At the SG4 level, C2N6SiY2 in C2/m, #12 (remark: doubtful) shows a mean electron mass of 1.15 electron masses. At the PBEsol level, Ca2PdRhZn in Cm, #8 shows a density of states within about 0.4 eV of the Fermi level of 0.398 states/eV per atom. According to SevenNet-0 (machine-learned potential), MnW3V8 in P-4m2 has a volume of 14.0 Å³ per atom. At the HSE06 level, HgMnO2Se2Sr2 in Cm, #8 shows an energy of formation of -1.76 eV per atom.